DFT results

r²SCAN run on InGaZnO4 in the amorphous state, Ga atom (with a share of the trapped electrons; neighbours O at 1.90, 1.90 and 1.91 Å; nearest metal Zn at 2.49 Å; 1.42 Å from the defect) at an O vacancy (charge 0; the missing O was bonded to 2 Ga and 2 Zn; nearest metals Ga at 1.4 Å, Zn at 1.6 Å, Zn at 2.3 Å, Ga at 2.4 Å and Zn at 3.5 Å) (remark: a learned potential made the glass) finished: change in atomic-sphere s occupancy Δn_s (same atom, with the defect minus without) = 0.08